formula; symmetry; method; result
La5Ge3P; P63/mcm; DFT (r2SCAN); "N_5d(EF) of La in states/(eV·La atom) 0.075; N_4f(EF) of La in states/(eV·La atom) 0.006; N_4s(EF) of Ge in states/(eV·Ge atom) 0.002; N_4p(EF) of Ge in states/(eV·Ge atom) 0.019; N_3p(EF) of P in states/(eV·P atom) 0.007"
CsCl-type YCu; -; DFT (r2SCAN); "N_4d(EF) of Y in states/(eV·Y atom) 0.70; N_3d(EF) of Cu in states/(eV·Cu atom) 0.090"
ZrTa2W; P4/mmm, no. 123; DFT (r2SCAN); "N_4d(EF) of Zr in states/(eV·Zr atom) 1.12; N_5d(EF) of Ta in states/(eV·Ta atom) 1.21; N_5d(EF) of W in states/(eV·W atom) 0.98"
BaPdZrS3; P2_1/m, no. 11; DFT (r2SCAN); "N_5d(EF) of Ba in states/(eV·Ba atom) 0.013; N_4d(EF) of Pd in states/(eV·Pd atom) 0.083; N_4d(EF) of Zr in states/(eV·Zr atom) 0.023; N_3p(EF) of S in states/(eV·S atom) 0.032"
BaSrHfNbO6; F-43m, no. 216; DFT (r2SCAN); "N_5d(EF) of Ba in states/(eV·Ba atom) 0.064; N_4d(EF) of Sr in states/(eV·Sr atom) 0.056; N_5d(EF) of Hf in states/(eV·Hf atom) 0.47; N_4d(EF) of Nb in states/(eV·Nb atom) 1.48; N_2p(EF) of O in states/(eV·O atom) 0.040"
Co2RhPt3; Cmmm, no. 65; DFT (r2SCAN); "N_3d(EF) of Co in states/(eV·Co atom) 0.79; N_4d(EF) of Rh in states/(eV·Rh atom) 0.91; N_5d(EF) of Pt in states/(eV·Pt atom) 0.37"
VW4Si10; I4/mmm, no. 139; DFT (r2SCAN); "N_3d(EF) of V in states/(eV·V atom) 1.05; N_5d(EF) of W in states/(eV·W atom) 0.29; N_3p(EF) of Si in states/(eV·Si atom) 0.040"
lanthanum arsenide; Pm-3m, no. 221; r2SCAN+rVV10; "N_5d(EF) of La in states/(eV·La atom) 0.21; N_4f(EF) of La in states/(eV·La atom) 0.066; N_4s(EF) of As in states/(eV·As atom) 0.003; N_4p(EF) of As in states/(eV·As atom) 0.24"
La4GeBi2Se; P2/m, no. 10; r2SCAN+rVV10; "N_5d(EF) of La in states/(eV·La atom) 0.12; N_4f(EF) of La in states/(eV·La atom) 0.027; N_4s(EF) of Ge in states/(eV·Ge atom) 0.001; N_4p(EF) of Ge in states/(eV·Ge atom) 0.20; N_6s(EF) of Bi in states/(eV·Bi atom) 0.00; N_6p(EF) of Bi in states/(eV·Bi atom) 0.098"
MnCoB3; Cmcm, no. 63; DFT (r2SCAN); "N_3d(EF) of Mn in states/(eV·Mn atom) 0.46; N_3d(EF) of Co in states/(eV·Co atom) 0.63; N_2p(EF) of B in states/(eV·B atom) 0.11"
CoNi2Pt; I4/mmm; DFT (r2SCAN); "N_3d(EF) of Co in states/(eV·Co atom) 1.12; N_3d(EF) of Ni in states/(eV·Ni atom) 1.01; N_5d(EF) of Pt in states/(eV·Pt atom) 0.68"
skutterudite NiSb3; -; DFT (r2SCAN); "N_3d(EF) of Ni in states/(eV·Ni atom) 0.77; N_5s(EF) of Sb in states/(eV·Sb atom) 0.11; N_5p(EF) of Sb in states/(eV·Sb atom) 0.43"
Y3Cu4As4O2; I4/mmm, no. 139; DFT (r2SCAN); "N_4d(EF) of Y in states/(eV·Y atom) 0.11; N_3d(EF) of Cu in states/(eV·Cu atom) 0.15; N_4s(EF) of As in states/(eV·As atom) 0.015; N_4p(EF) of As in states/(eV·As atom) 0.44; N_2p(EF) of O in states/(eV·O atom) 0.026"
Ti3MnPt12; P4/mmm, no. 123; DFT (r2SCAN); "N_3d(EF) of Ti in states/(eV·Ti atom) 0.23; N_3d(EF) of Mn in states/(eV·Mn atom) 0.15; N_5d(EF) of Pt in states/(eV·Pt atom) 0.53"
Ca2YMg5; I4/mmm, no. 139; DFT (r2SCAN); "N_3d(EF) of Ca in states/(eV·Ca atom) 0.84; N_4d(EF) of Y in states/(eV·Y atom) 1.70"
Y2ScPd5Al2; P4/mbm, no. 127; DFT (r2SCAN); "N_4d(EF) of Y in states/(eV·Y atom) 0.76; N_3d(EF) of Sc in states/(eV·Sc atom) 0.69; N_4d(EF) of Pd in states/(eV·Pd atom) 0.27; N_3p(EF) of Al in states/(eV·Al atom) 0.53"